First-principles data

When CoMnB (space group P-62m) is calculated with PBE, the net magnetic moment is 1.23 μB/atom.

When TbMoO4Cl (space group C2/m) is calculated with r2SCAN (remark: 4f moments left out), the net magnetic moment is 0.00 μB/atom.

When OsScSr2O6 (space group P-1) is calculated with r2SCAN, the net magnetic moment is 0.00 μB/atom.

We ran PBE on CuLiSe (space group P6_3mc) and found that its net magnetic moment is 0.00 μB/atom.

When Mo2Cs3F9 (space group R3m) is calculated with PBE, the net magnetic moment is 0.00 μB/atom.

When In2Ni3O6 (space group C2/m) is calculated with r2SCAN+U, the net magnetic moment is 0.00 μB/atom.

We ran r2SCAN+rVV10 on ScCu5Se4 (space group I-4) and found that its net magnetic moment is 0.00 μB/atom.

We ran rev-vdW-DF2 on ThOBr2 (space group P63/mmc) and found that its net magnetic moment is 0.00 μB/atom.

We ran r2SCAN+U+rVV10 on MnNaF4 (space group P2_1/c) (remark: the magnetic order is undecided) and found that its net magnetic moment is 0.67 μB/atom.

When Fe3Ni (space group P4/mmm) is calculated with r2SCAN, the net magnetic moment is 2.26 μB/atom.

We ran r2SCAN on PtLaSi (space group P6_3/mmc) and found that its net magnetic moment is 0.00 μB/atom.

When LuLiTe2 (space group R-3m) is calculated with HSE06, the net magnetic moment is 0.00 μB/atom.

When Co2MnB (space group Cmcm) is calculated with r2SCAN, the net magnetic moment is 1.47 μB/atom.

We ran r2SCAN on Mn2GaC MAX phase (space group P63/mmc) and found that its net magnetic moment is 0.00 μB/atom.

When CrLaOS2 (space group Pnma) is calculated with r2SCAN, the net magnetic moment is 0.60 μB/atom.

When BiBaO2Cl (space group Cmcm) is calculated with HSE06+D3, the net magnetic moment is 0.00 μB/atom.